Computed values

* YMg<sub>2</sub>Pt in Cmcm: r²SCAN mass density 6.35 g/cc, formation energy ΔE<sub>cp</sub> relative to the most competing phases 8 meV/atom, cohesive energy of the solid 4.07 eV per atom, density of states at the Fermi level 0.52 per eV per atom
* Cu<sub>6</sub>Sn<sub>5</sub>(100) surface in C2/c: r²SCAN E<sub>surf</sub> 0.90 J m⁻²